Mg2PtZn (space group No. 59); r2SCAN meta-GGA; CIE 1976 lightness 91; a* -3; b* 7; C* (CIELAB color) 8
FrFeSe2 (space group No. 15); r²SCAN+rVV10; E_form -0.94 eV per atom
BaCu6P4 (space group No. 139); r2SCAN meta-GGA; R(450 nm) 16 %; R(550 nm) 23 %; R(633 nm) 76 %; R(650 nm) 80 %
Mg6NiPd5 (space group Cmmm); r2SCAN meta-GGA; width of the hyperbolic region 0.00 eV; average interband dielectric loss factor ε″ over the 800–2500 nm band 23